DFT results

| crystal | space group | theory | formation enthalpy [eV atom⁻¹] |
|---|---|---|---|
| La$_4$Rh$_4$InGa | C2/m | r2SCAN | -0.82 |